Simulation summary

- MnNi5Zn4 in P4/mmm: r2SCAN ε2 at 3 eV excluding the intraband (Drude) term 7.8, ε2 at 5 eV excluding the intraband (Drude) term 7.6
- C₁₄H₁₈Cl₂N₂O₂ in P1̄: r2SCAN+rVV10 electron density-of-states effective mass 3.2 m_0, conduction-band effective DOS at 300 K 1.4e+20 cm⁻³, energy difference between the first and second conduction bands 0.54 eV, effective mass of a hole (m*h) 6.1 m_0, effective hole mass for density of states calculations 6.4 m_0, effective density of states in the valence band at 300 K 4e+20 cm⁻³
- CrPt₉Zn₂ in P4/mmm: r2SCAN Cr–Pt nearest-neighbor distance 2.73 Å, NN Pt–Pt separation 2.73 Å, Pt–Zn nearest-neighbor distance 2.73 Å
- Sc5Ir2Ga5 in Immm: r2SCAN Sc 3d electron count per atom (filled states) 1.8, occupied Sc 3d band center relative to the Fermi level -1.89 eV, Ir 5d electron count per atom (filled states) 8.0, occupied Ir 5d band center relative to the Fermi level -3.20 eV, Ga 4s electron count per atom (filled states) 1.2, occupied Ga 4s band center relative to the Fermi level -7.01 eV
- CdPaCl₆ in R3̄: HSE06 calculated direct gap Eg^dir 2.99 eV
- CrRh₂Cu in Pmmm: r2SCAN V/N 13 Å³ per atom
- RbBaUI₆ in P3̄1c: r2SCAN+U U magnetic moment 2.87 μ_B
- Ba₂GaTaO₆ in R3̄m: r2SCAN effective mass of electrons 1.60 m_0